Task: estimate the DFT-r2SCAN result for a (100) slab of Cu$_5$GePt$_2$ [Pbam] (13.1 Å thick film).
Answer: electron work function 4.64 eV

Task: estimate the r²SCAN-L result for a (010) slab of Au$_3$O$_4$ [P2$_1$/c] (13.6 Å thick film).
Answer: electron work function 6.46 eV

Task: estimate the DFT-HSE06 result for a (100) slab of S$_2$Sb$_5$Se$_5$ [C2/m] (13.1 Å thick film) (remark: doubtful).
Answer: electron work function 4.33 eV

Task: estimate the v2-sregTM result for a (110) slab of CrIrSiV [F$\bar{4}$3m] (6.2 Å thick film) (remark: doubtful).
Answer: electron work function 4.72 eV

Q: What does SOGGA give for the (100) surface of ScRhCuSi2 [I-4m2] (7.7 Å film)?
A: The electron work function is 4.20 eV.

Q: What does DFT (LDA) give for the (100) surface of In3GaAs2Sb2 [C2/m] (20.1 Å film)?
A: The electron work function is 4.37 eV.

Q: What does GAM give for the (10-10) surface of UAu2 [P6/mmm] (16.6 Å film) (remark: not the ground state; doubtful)?
A: The electron work function is 4.50 eV.

Q: What does DFT-PBEsol give for a (010) slab of Ga$_5$NiPdSr [Imm2] (10.7 Å thick film)?
A: The electron work function is 3.98 eV.

Q: What does optB88-vdW give for a (001) slab of Ge$_3$MgSr [Cmcm] (8.1 Å thick film)?
A: The electron work function is 3.80 eV.

Task: estimate the DFT-HSE06 result for a (001) slab of AuBaMg$_2$ [Cmcm] (4.2 Å thick film).
Answer: electron work function 2.88 eV

Task: estimate the MGGAC result for a (110) slab of L21 AlNi$_2$Ta (8.4 Å thick film).
Answer: electron work function 4.60 eV

Q: What does r²SCAN+rVV10 give for a (11$\bar{2}$0) slab of GaGeMg$_4$Pt$_2$ [P$\bar{6}$m2] (10.9 Å thick film)?
A: The electron work function is 4.32 eV.

Task: estimate the DFT-r2SCAN result for a (100) slab of FeSc$_5$ [C2/m] (15.3 Å thick film).
Answer: electron work function 3.10 eV

Task: estimate the DFT-HSE06 result for a (101) surface slab of BaIn$_3$Sr$_2$ (film thickness ~8 Å, {310}-oriented with respect to the parent cubic axes) (remark: doubtful).
Answer: electron work function 2.91 eV

Q: What does vdW-DF3-opt2 give for a (110) slab of CuInNbRh [F$\bar{4}$3m] (6.7 Å thick film)?
A: The electron work function is 4.64 eV.

Q: What does DFT-r2SCAN give for a (100) slab of CMo$_3$NTa [Imm2] (6.4 Å thick film)?
A: The electron work function is 4.12 eV.

Task: estimate the DFT-PBEsol result for the (001) surface of Y4CoPd [C2/c] (7.6 Å film).
Answer: electron work function 3.00 eV

Task: estimate the BEEF-vdW result for a (311) surface slab of nickel disilicide (NiSi$_2$) (~15 Å thick, outermost Si replaced by Al).
Answer: electron work function 4.93 eV

Task: estimate the PBEsol+SOC result for a (100) slab of Fe$_2$Nd$_2$O$_3$Se$_2$ [I4/mmm] (3.9 Å thick film).
Answer: electron work function 4.45 eV

Task: estimate the DFT-r2SCAN result for a (100) surface slab of AuNi$_2$Zn (thickness ≈ 8 Å, indices referred to the ordered cell) (remark: doubtful: the cells may be in different spin or electronic states, so their differences needn't come from the stated change).
Answer: electron work function 4.99 eV

Task: estimate the AM05 result for a (110) slab of In$_3$PtSc$_4$ [P4/mmm] (4.6 Å thick film).
Answer: electron work function 3.07 eV

Task: estimate the HSEsol result for the (100) surface of Ca6ZnAl [I4/mmm] (10.5 Å film).
Answer: electron work function 3.00 eV

Q: What does SG4 give for a (11$\bar{2}$0) slab of CoGe$_2$PdSi$_2$ [R3m] (7.9 Å thick film)?
A: The electron work function is 4.72 eV.

Task: estimate the r²SCAN+SOC result for a (10$\bar{1}$0) slab of AsRhTi [P$\bar{6}$2m] (22.3 Å thick film).
Answer: electron work function 3.91 eV